First-principles data

Within HSE06 ΔSCF on r2SCAN geometries, an O atom (neighbours Zn at 1.90 Å (which has 4 O), Ga at 1.98 Å (5 O), In at 2.16 Å (5 O), In at 2.26 Å (5 O); 2.76 Å from the defect) at an O vacancy holding one H (charge -1; as H on metal; the missing O was bonded to 2 In and 1 Ga; nearest metals Ga at 1.6 Å, In at 1.9 Å, In at 2.3 Å, In at 3.2 Å and Zn at 3.3 Å) in a-In–Ga–Zn–O with cation ratio In:Ga:Zn = 1:2:1 (remark: not checked against measurements; a learned potential made the glass; metals trap two of the electrons, and in HSE06 such forms are almost never as stable as charge +1; without the cell's charged background, about 0.2 eV higher per unit of positive charge) is found to have an O 1s core-level shift (CLS) from the mean O binding energy in the pristine film of -0.29 eV.
An O atom (bonded to 3 Hf at 1.99 to 2.07 Å; 3.7 Å from the defect's centre; 3.3 Å into the amorphous HfO2 from the interface) at an O vacancy (charge 0; 5.5 Å into the amorphous HfO2 from the interface) in a stack of a-HfO2/a-SiO2 stack was studied in HSE06 ΔSCF (remark: atoms' shifts narrowly missed their lab check; one small model of the interface), where its change in the same atom's O 1s binding energy on introducing the defect equals -0.05 eV.
An O atom (in C2H3O2; bonded to C, and to Hf of the surface) of reacted acetic acid (split into C2H3O2 (on Hf) and H (on O)) on hydroxylated monoclinic HfO2 (001) facet with 7.6 μ-OH groups per nm² (0.95 nm⁻² coverage) was studied in HSE06 ΔSCF on r2SCAN+rVV10 geometries (remark: not checked against measurements; other products may be lower), where its O 1s binding energy minus that of O bonded to C in gaseous AcOH equals -1.45 eV.
The complex formed by a vacancy on the hafnium sublattice and an interstitial hydrogen atom in ordered Hf0.5Zr0.5O2 (Pc, monoclinic) (polar orthorhombic phase, Hf and Zr in alternate (001) planes, charge -3, atom: O with 2 Zr at 2.04 to 2.16 Å and 1 Hf at 2.07 Å, 2.4 Å from the defect) was studied in r2SCAN ΔSCF (remark: such values missed their lab check), where its ΔEB(O 1s) relative to the same site in the perfect lattice equals -1.15 eV, its O 1s core-level binding energy shift relative to the average over O sites in the perfect crystal equals -0.92 eV, its initial-state O 1s binding-energy shift with respect to the corresponding site in the pristine crystal equals -1.10 eV and its final-state relaxation contribution to the O 1s BE shift from the perfect-lattice value at the same site equals -0.05 eV.
An O atom (neighbours Ga at 1.88 Å (which has 4 O), Zn at 2.02 Å (4 O), Zn at 2.07 Å (4 O), In at 2.35 Å (5 O); 2.53 Å from the defect) at interstitial H (charge -1; as H on metal; nearest metals Zn at 1.6 Å, In at 1.8 Å, Ga at 2.5 Å, Zn at 3.0 Å and In at 3.2 Å) in amorphous InGaZnO4 generated with a cooling rate of 270 K/ps was studied in HSE06 ΔSCF on r2SCAN geometries (remark: not checked against measurements; a learned potential made the glass; usually not the lowest form at this charge; without the cell's charged background, about 0.2 eV higher per unit of positive charge), where its O 1s core-level shift (CLS) from the mean O binding energy in the pristine film equals 0.22 eV.
An O atom (bonded to 3 In at 2.07 to 2.34 Å and 1 Hf at 2.23 Å; 0.9 Å into the amorphous In2O3 from the interface) in a stack of a-HfO2/a-In2O3 stack was studied in HSE06 ΔSCF (remark: atoms' shifts narrowly missed their lab check; one small model of the interface), where its O 1s binding energy shift relative to the average inside the amorphous In2O3 equals 0.06 eV.
The complex formed by substitutional hafnium on the silicon site and an interstitial hydrogen atom in α-quartz SiO2 (P3_221, trigonal) (charge -1, atom: O with 1 Si at 1.63 Å and 1 Hf at 1.99 Å, 2.0 Å from the defect) was studied in r2SCAN ΔSCF (remark: such values missed their lab check), where its ΔBE(O 1s) vs. defect-free bulk equals -3.10 eV, its initial-state contribution to the O 1s core-level shift relative to the perfect crystal equals -2.29 eV and its screening contribution to the O 1s binding-energy shift with respect to the pristine crystal equals -0.81 eV.
Within PBEsol ΔSCF on HSE06 geometries, an O atom (bonded to 2 Si at 1.63 to 1.65 Å with an angle of 132°; 3.3 Å from the defect's centre; 1.8 Å into the amorphous SiO2 from the interface) at an O vacancy (charge 0; 0.4 Å into the Si from the interface) in a stack of SiO2/Si(001) interface at a compressive biaxial strain of 1.5% (remark: atoms' shifts narrowly missed their lab check; one small model of the interface) is found to have an O 1s chemical shift from the average binding energy in the bulk-like region of the amorphous SiO2 in the absence of the defect of -0.78 eV, an O 1s initial-state shift with respect to the average binding energy in the interior of the amorphous SiO2 without the defect of 0.12 eV and a screening contribution to the O 1s binding-energy shift with respect to the average inside the a-SiO2 without the defect of -0.90 eV.
An O atom (of a hydroxyl; neighbours Zn at 2.12 Å (which has 5 O), Zn at 2.14 Å (4 O), In at 2.25 Å (5 O); H at 0.972 Å; 0.97 Å from the defect) at an O vacancy holding two H (charge +2; as one H on metal and a hydroxyl; the missing O was bonded to 1 In and 3 Zn; nearest metals Zn at 2.0 Å, Zn at 2.3 Å, Zn at 2.4 Å, In at 2.4 Å and Zn at 3.2 Å) in a-InZnO (In:Zn = 1:3) was studied in LAK ΔSCF on r2SCAN geometries (remark: a learned potential made the glass; without the cell's charged background, about 0.2 eV higher per unit of positive charge), where its O 1s core-level shift (CLS) from the mean O binding energy in the pristine film equals 1.72 eV.
The mean line of the regular O atoms inside the amorphous SiO2 in a stack of amorphous SiO2 on rutile SnO2(101) was studied in HSE06 ΔSCF (remark: one small model of the interface; includes this model's interface dipole), where its core-level O 1s binding-energy shift (relative to the mean line inside the rutile SnO2) equals 1.06 eV.
Within PBEsol ΔSCF on r2SCAN geometries, an O atom (bonded to 1 Si at 1.73 Å and 3 Hf at 2.26 to 2.27 Å; bonded to the added Si; 4.4 Å into the monoclinic HfO2(010) from the electrode's outer plane) at Si on Hf's site (3.4 Å into the monoclinic HfO2(010) from the electrode's outer plane) in a stack of monoclinic HfO2(010) between TiN(001) electrodes with 7.5 more O per nm² (remark: atoms' shifts narrowly missed their lab check; one small model of the interface; the shift's zero is unsure by a few tenths of an eV) is found to have an O 1s BE shift (zero at the mean line of defect-free monoclinic HfO2(010), 3–5.5 Å from the metal) of 1.03 eV, an initial-state contribution to the O 1s core-level shift relative to the average line 3 to 5.5 Å from the metal in defect-free monoclinic HfO2(010) of 0.71 eV and an O 1s ΔBE, final-state part (ref. mean line 3–5.5 Å from the metal in defect-free m-HfO2(010)) of 0.32 eV.
The complex formed by substitutional fluorine on the oxygen site and an interstitial hydrogen atom in wurtzite BeO (charge 0, atom: O with 4 Be at 1.63 to 1.67 Å, 2.7 Å from the defect) was studied in PBEsol ΔSCF on r2SCAN geometries (remark: such values missed their lab check), where its ΔBE(O 1s) vs. defect-free bulk equals 0.17 eV.